Simulation summary

rev-vdW-DF2 gives Ag in place of one Si atom 2.8 Å below the Si/Ti-terminated C54-TiSi2(131) surface (axes a < b < c) (remark: this method missed its lab check on pure metals) an E_f(Ag_Si) with respect to solid Ag and Si of 2.03 eV and a segregation energy E_seg with respect to the same type of site at a depth of 4.6 Å (negative if this site is favoured) of -0.19 eV. BEEF-vdW on rescaled rev-vdW-DF2 geometries gives Ga in place of one Si atom in the top plane of the Si/Ti-terminated Ti5Si3(0001) surface (remark: the same calculation in rev-vdW-DF2 missed its lab check on pure metals) a substitution energy of Ga for Si (Ga referenced to gas-phase GaH3 minus 3/2 H2, Si to solid Si) of -0.68 eV and a segregation energy E_seg with respect to the same type of site at a depth of 5.1 Å (negative if this site is favoured) of -0.26 eV. RPBE on rescaled rev-vdW-DF2 geometries predicts that Pt substituted for one Ti atom 4.2 Å below the TiN(100) surface (remark: the same calculation in rev-vdW-DF2 missed its lab check on pure metals) has an E_f(Pt_Ti) with respect to solid Pt and Ti of 7.14 eV. r2SCAN+rVV10 on rescaled rev-vdW-DF2 geometries gives F in place of one Al atom 5.7 Å below the Al-terminated NiAl(100) surface (F relaxes off the site) (remark: the same calculation in rev-vdW-DF2 missed its lab check on pure metals; the clean slab may be magnetic) an incorporation energy of F in place of Al (F supplied by gaseous HF minus ½ H2, displaced atom going to crystalline Al) of 3.90 eV. rev-vdW-DF2 gives Nb_Si in the outermost plane of the mixed Mo/Si-terminated tetragonal MoSi2(110) surface (remark: this method missed its lab check on pure metals) an E_f(Nb_Si) with respect to solid Nb and Si of 0.29 eV and a segregation energy E_seg with respect to the same type of site at a depth of 4.5 Å (negative if this site is favoured) of -1.94 eV. BEEF-vdW on rescaled rev-vdW-DF2 geometries gives Sc-terminated ScSi(010) with one Si atom 2.1 Å below the surface replaced by Ga (axes c < a < b) (remark: the same calculation in rev-vdW-DF2 missed its lab check on pure metals; run without spin, though it may be magnetic) a substitution energy of Ga for Si (Ga referenced to gas-phase GaH3 minus 3/2 H2, Si to solid Si) of -0.99 eV and a segregation energy E_seg with respect to the same type of site at a depth of 5.4 Å (negative if this site is favoured) of -0.10 eV.